Calculated properties

Crystal & Symmetry & System & Theory & Work function [eV] & experiment \\
\hline
(001)-oriented monoclinic Ni$_{3}$Sn$_{4}$ surface & C2/m, monoclinic & 10.0 Å film & PBEsol & 4.4 & - \\
(10-10)-oriented rhombohedral GaAl surface & R-3m, rhombohedral & 6.7 Å film & RPBE & 3.9 & - \\
(11-20)-oriented δ-tungsten mononitride surface & P-6m2, hexagonal & 7.1 Å film & PBE & 4.6 & WN (phase not stated): work function = 5 eV (capacitor top electrode material) \\
(100)-oriented orthorhombic TiW$_{2}$ surface & Fmmm, orthorhombic & 6.3 Å film & r2SCAN & 3.9 & - \\
ZrGe & - & (10-10) film, about 10 Å thick, with Al for the outermost Ge & PBE & 4.1 & - \\
(100)-oriented monoclinic MnFe$_{6}$ surface & C2/m, monoclinic & 4.4 Å film & PBEsol & 3.9 & - \\
(111)-oriented niobium surface & - & 6.6 Å film & PBEsol & 3.7 & work function = 4.36 eV (bcc, single crystal, (111) face) \\
monoclinic TaWSe$_{4}$ & Cm, monoclinic & isolated sheet, 1 layer & r2SCAN+rVV10 & 5.5 & - \\
(11-20)-oriented hexagonal AuCu surface & P-6m2, hexagonal & 7.1 Å film & PBE & 4.8 & - \\
(110)-oriented tetragonal WGeSi surface & I4mm, tetragonal & 11.6 Å film & PBE & 4.3 & - \\
LaRhGe3 & I4mm & (100) surface, 6.6 Å film & PBEsol & 4.0 & - \\
TiCu & - & (001)-oriented film, about 12 Å thick, with W for the outermost Ti & PW91 & 5.0 & - \\
(001)-oriented orthorhombic sulfur surface & Cmmm, orthorhombic & 7.7 Å film & LDA & 4.9 & S (Fddd): work function = 5.4 eV \\
silver & - & (001)-oriented film, about 8 Å thick, with Pd for the outermost Ag & PBEsol & 5.2 & - \\
CdO & Fm-3m & (001) surface, 4.7 Å film & optB86b-vdW & 5.1 & - \\
PtCoO2 & R-3m & (11-20) surface, 8.4 Å film & PBE+U & 4.7 & - \\